Computed values

[DFT (r2SCAN)] ordered Mg0.5Zn0.5Se (P-4m2, No. 115): energy of mixing from ZnSe and MgSe in the F-43m structure = 15.61 meV/atom